MoCl4(SH)⁺ (weakly bound adduct) + Cl⁻ channel in electron-impact dipolar dissociation of gas-phase MoCl5(SH) by r²SCAN-D4//ωB97X-D3(BJ) (remark: not checked against measurements) -> Eth (thermochemical, 0 K) 5.97 eV
reaction ReS2(g) + e⁻ → ReS⁺(g) + S(g) + 2e⁻ by B2GP-PLYP-D3(BJ)//ωB97X-D3(BJ) (remark: not checked against measurements; spin-contaminated) -> Eth (thermochemical, 0 K) 13.40 eV